compound; space group; system; functional; calculated band gap Eg [eV]
LuIrSn (10-10); P-62m, No. 189; t_film = 19.3 Å; optB88-vdW; 0.00
RuNbO4 (100); P-421m, No. 113; t_film = 4.8 Å; SG4; 0.00
Hg3S2Se; P3m1; (11-20) surface, 4.2 Å film; HSEsol+SOC; 1.96
In2BiTe (001); Cmcm, No. 63; t_film = 15.3 Å; HSE06; 0.00
TaNb2As (110); I-4, No. 82; t_film = 14.5 Å; BEEF-vdW; 0.00
BaScP; P4/nmm, No. 129; -; r²SCAN; 0.00
Ta2NbGe2 (100); P4/mbm, No. 127; t_film = 3.4 Å; PBEsol+DMFT; 0.00
Rh8Sn (001); I4/mmm, No. 139; t_film = 3.8 Å; r2SCAN+D3(BJ); 0.00
Ba4SO3; Cmce; -; HSE06; 3.21
TaNiGa (10-10); P-62m, No. 189; t_film = 21.7 Å; HSE06; 0.00
TiV3N4; Pm-3m, No. 221; -; PBEsol+DMFT; 0.00
Hf6ZrTi2 (11-20); P6/mmm, No. 191; t_film = 9.7 Å; PBEsol; 0.00
Sr2AsI; -; (11-20) slab, thickness ≈ 9 Å, indices referred to the ordered cell, Sb substituted for the outermost As; LDA; 0.93
SrMg2P2O8 (10-11); P-3, No. 147; t_film = 11.8 Å; rMS-RPBEl; 4.97
ZrPo (10-10); P63/mmc, No. 194; t_film = 16.3 Å; HSE03; 0.00
KScSe2; -; (11-20) slab, thickness ≈ 14 Å, indices referred to the ordered cell, Cs substituted for the outermost K; HSE06; 2.39